Computed values

Formula; Symmetry; Case; Functional; Remark; Result
HfSn2; -; (0001) film, about 13 Å thick, with Ga for the outermost Sn; GGA-PBE; -; E_vac − EF 3.66 eV
rutile GeO2; P42/mnm; (100) surface, 11.1 Å film; GGA-PBEsol; -; ionization potential 8.38 eV
Si3GeSn2; P3m1; (11-20) facet, H-terminated 8.4 Å slab; SevenNet-l3i5 (machine-learned potential); -; surface energy γ relative to the bulk crystal and gas-phase H2 0.367 J/m2
vacancy-ordered double perovskite Cs2PtCl6; Fm-3m; -; GGA-PBEsol; -; ΔHf -1.36 eV per atom
2H-TaS2; P63/mmc; sheet, 3 layers; rVV10; -; cleaving energy 0.50 J/m2
Ni2GeSi; Pmm2; (110) surface, 4.5 Å film; GGA-PBE; -; E_vac − EF 4.58 eV
Li3Cl2Br; C2/m; substitutional tellurium on the bromine site (Te_Br), sublattice concentration 1/5; GGA-PBEsol; doubtful: it relaxed to a cell whose proportions differ from the given one's by over 8%; "cell spin magnetic moment 1 μ_B; maximum local spin moment 0.316 μ_B"
Ti2CuAl intermetallic; Pmmm; (110) facet, 4.7 Å thick; GGA-PBE; -; average DOS within approximately ±0.2 eV of the Fermi level 1.371 states/eV per atom
WMo3SeTe7; Pm; -; PBE+D3(BJ); -; average DOS within approximately ±0.4 eV of the Fermi level 0.346 states/eV per atom
beta-gallium(II) sulfide; -; nanosheet, 4-layer slab; PBE+D3(BJ); -; E_vac − E_CBM 4.01 eV
wulfenite (lead molybdate); -; (001) facet, 6.2 Å thick; GGA-PBE; -; E_vac − E_CBM 4.08 eV
Cd4HgTe3Se2; Imm2; -; PET-OMat-S+D3(BJ) (machine-learned potential); -; "S-wave velocity of the polycrystalline material 1.420 km s⁻¹; Debye temperature (elastic) 149.6 K"
strontium lanthanum germanide (SrLaGe4); P6/mmm; -; revPBE; -; average DOS within approximately ±0.2 eV of the Fermi level 0.476 states/eV per atom
wurtzite aluminum antimonide; P63mc; (11-20) facet, 4.4 Å thick; r²SCAN; -; surface formation energy 0.52 J/m2
Al5In2GaAs8; I-4m2; -; GGA-PBEsol; -; ΔHf -0.35 eV per atom
CdZn2S2Se; P3m1; substitutional aluminum on the cadmium site (Al_Cd), sublattice concentration 1/4; GGA-PBE; doubtful: it includes the strain energy of another functional's geometry; ΔE_sub 0.07 eV